Computed values

formula, symmetry, case, method, remark, result, experiment
LuCuS2, P21/c, -, PBE, -, formation energy per atom -1.30 eV per atom, -
rhombohedral Bi2 Cl2 O9 Ra5, "R3̄m, rhombohedral", -, r2SCAN, -, proportion of oxygen p states at the valence band edge 96 %, -
AgFeF3, Cmmm, -, r²SCAN+U, -, crystal density 5.51 g/cc; E_compound − E_competing phases 181 meV per atom; D(EF) 0.23 per eV per atom, -
RbInGe2Te6, P1, -, r²SCAN+rVV10, -, mean atomic volume 36.0 A^3/atom, -
orthorhombic Ba2 Fe2 O5, "Pmma, orthorhombic", transition: Néel, "r²SCAN+U fit to orders, Monte Carlo", -, T_N from exchange constants fitted to spin-configuration energies 588 K, -
monoclinic Co1 Mg1 O6 Sm2, "P2₁/c, monoclinic", -, r²SCAN+U, 4f levels left out, calculated VBM–CBM gap 1.82 eV, -
cubic Ca1 O4 Sc2, "Fd3̄m, cubic", -, r²SCAN+U, -, crystal density 3.46 g/cc, Ca1 O4 Sc2 (Pnma): density 3.89 g/cm³
trigonal Fe1 La1 O6 Te1, "P3̄1c, trigonal", -, r²SCAN+U, -, mean atomic volume 13.6 A^3/atom, -
La2CuO4, Cmce, transition: Néel, "r²SCAN linear response, mean field", -, mean-field Néel temperature T_N from linear-response theory 462 K, -
tetragonal F5 Li4 Na1, "I4/m, tetragonal", -, an optimally tuned hybrid (PBE-based), -, calculated energy difference ΔEg between the smallest direct and fundamental band gaps using the optimally tuned (OT) hybrid 0.00 eV; optimally tuned short-range exact-exchange fraction 47.8 %; second central moment of the Wannier function used in the tuning procedure 0.58 Å², -
rhombohedral Ag3 Cl6 Y1, "R3, rhombohedral", -, r²SCAN+rVV10, -, crystal density 4.25 g/cc; E_compound − E_competing phases 20 meV per atom; cohesive energy 3.64 eV per atom, -
monoclinic K2 O12 S1 Ti6, "C2/m, monoclinic", -, r²SCAN+rVV10, -, shear modulus of elasticity 33 GPa; Young modulus 83 GPa, -